Computed values

According to binary-encounter-Bethe (BEB) theory on G0W0 levels//ωB97X-D3(BJ), gaseous TiF2(NH2) (name: amidodifluorotitanium) (remark: not checked against measurements) has a 70 eV total electron ionisation (EI) cross-section of 8.40 Å², a 100 eV total electron ionisation (EI) cross-section of 8.69 Å², a 200 eV total electron ionisation (EI) cross-section of 7.60 Å², a 500 eV total electron ionisation (EI) cross-section of 4.85 Å² and a 1000 eV total electron ionisation (EI) cross-section of 3.05 Å².
According to binary-encounter-Bethe (BEB) theory on G0W0 levels//ωB97X-D3(BJ), gaseous AlMe2(NEt2) (name: (diethylamido)dimethylaluminium) (remark: not checked against measurements) has a 70 eV total electron ionisation (EI) cross-section of 24.3 Å², a 100 eV total electron ionisation (EI) cross-section of 23.4 Å², a 200 eV total electron ionisation (EI) cross-section of 18.2 Å², a 500 eV total electron ionisation (EI) cross-section of 10.5 Å² and a 1000 eV total electron ionisation (EI) cross-section of 6.30 Å².
At the binary-encounter-Bethe (BEB) theory on G0W0 levels//ωB97X-D3(BJ) level, gaseous In(SH)2 (name: bis(sulfanyl)indium) (remark: not checked against measurements) shows a 70 eV total electron ionisation (EI) cross-section of 13.2 Å², a 100 eV total electron ionisation (EI) cross-section of 12.4 Å², a 200 eV total electron ionisation (EI) cross-section of 9.57 Å², a 500 eV total electron ionisation (EI) cross-section of 5.57 Å² and a 1000 eV total electron ionisation (EI) cross-section of 3.38 Å².
At the binary-encounter-Bethe (BEB) theory on G0W0 levels//ωB97X-D3(BJ) level, gaseous TeH(OtBu) (name: (tert-butoxo)hydridotellurium) (remark: not checked against measurements) shows a 70 eV total electron ionisation (EI) cross-section of 19.1 Å², a 100 eV total electron ionisation (EI) cross-section of 18.3 Å², a 200 eV total electron ionisation (EI) cross-section of 14.3 Å², a 500 eV total electron ionisation (EI) cross-section of 8.25 Å² and a 1000 eV total electron ionisation (EI) cross-section of 4.97 Å².
According to binary-encounter-Bethe (BEB) theory on G0W0 levels//ωB97X-D3(BJ), gaseous RuClBr2 (name: dibromochlororuthenium) (remark: not checked against measurements) has a 70 eV total electron ionisation (EI) cross-section of 17.2 Å², a 100 eV total electron ionisation (EI) cross-section of 16.4 Å², a 200 eV total electron ionisation (EI) cross-section of 12.7 Å², a 500 eV total electron ionisation (EI) cross-section of 7.32 Å² and a 1000 eV total electron ionisation (EI) cross-section of 4.40 Å².
At the binary-encounter-Bethe (BEB) theory on Hartree-Fock orbitals with an ωB97M-V threshold level, gaseous FeS (name: iron monosulfide) (remark: not checked against measurements) shows a 70 eV total electron ionisation (EI) cross-section of 8.21 Å², a 100 eV total electron ionisation (EI) cross-section of 7.68 Å², a 200 eV total electron ionisation (EI) cross-section of 5.96 Å², a 500 eV total electron ionisation (EI) cross-section of 3.56 Å² and a 1000 eV total electron ionisation (EI) cross-section of 2.20 Å².
According to binary-encounter-Bethe (BEB) theory on G0W0 levels//ωB97X-D3(BJ), gaseous AsH2(SMe) (name: (methanethiolato)arsine) (remark: not checked against measurements) has a 70 eV total electron ionisation (EI) cross-section of 12.2 Å², a 100 eV total electron ionisation (EI) cross-section of 11.4 Å², a 200 eV total electron ionisation (EI) cross-section of 8.47 Å², a 500 eV total electron ionisation (EI) cross-section of 4.73 Å² and a 1000 eV total electron ionisation (EI) cross-section of 2.80 Å².
According to binary-encounter-Bethe (BEB) theory on G0W0 levels//ωB97X-D3(BJ), gaseous AsMe2(SiMe3) (name: dimethyl(trimethylsilyl)arsine) (remark: not checked against measurements) has a 70 eV total electron ionisation (EI) cross-section of 24.6 Å², a 100 eV total electron ionisation (EI) cross-section of 23.2 Å², a 200 eV total electron ionisation (EI) cross-section of 17.7 Å², a 500 eV total electron ionisation (EI) cross-section of 10.0 Å² and a 1000 eV total electron ionisation (EI) cross-section of 5.98 Å².
At the binary-encounter-Bethe (BEB) theory on G0W0 levels//ωB97X-D3(BJ) level, gaseous LaH3 (name: lanthanum trihydride) (remark: not checked against measurements) shows a 70 eV total electron ionisation (EI) cross-section of 8.47 Å², a 100 eV total electron ionisation (EI) cross-section of 7.71 Å², a 200 eV total electron ionisation (EI) cross-section of 5.59 Å², a 500 eV total electron ionisation (EI) cross-section of 3.08 Å² and a 1000 eV total electron ionisation (EI) cross-section of 1.82 Å².
At the binary-encounter-Bethe (BEB) theory on G0W0 levels//ωB97X-D3(BJ) level, gaseous Si(OMe)(OEt) (name: ethoxo(methoxo)silicon) (remark: not checked against measurements) shows a 70 eV total electron ionisation (EI) cross-section of 15.4 Å², a 100 eV total electron ionisation (EI) cross-section of 15.1 Å², a 200 eV total electron ionisation (EI) cross-section of 12.2 Å², a 500 eV total electron ionisation (EI) cross-section of 7.21 Å² and a 1000 eV total electron ionisation (EI) cross-section of 4.38 Å².
At the binary-encounter-Bethe (BEB) theory on G0W0 levels//ωB97X-D3(BJ) level, gaseous PHEt (name: ethylhydridophosphorus) (remark: not checked against measurements) shows a 70 eV total electron ionisation (EI) cross-section of 10.4 Å², a 100 eV total electron ionisation (EI) cross-section of 9.80 Å², a 200 eV total electron ionisation (EI) cross-section of 7.46 Å², a 500 eV total electron ionisation (EI) cross-section of 4.23 Å² and a 1000 eV total electron ionisation (EI) cross-section of 2.53 Å².
According to binary-encounter-Bethe (BEB) theory on G0W0 levels//ωB97X-D3(BJ), gaseous Si(SiH3)Cl (name: chloro(silyl)silicon) (remark: not checked against measurements) has a 70 eV total electron ionisation (EI) cross-section of 12.0 Å², a 100 eV total electron ionisation (EI) cross-section of 11.1 Å², a 200 eV total electron ionisation (EI) cross-section of 8.11 Å², a 500 eV total electron ionisation (EI) cross-section of 4.46 Å² and a 1000 eV total electron ionisation (EI) cross-section of 2.63 Å².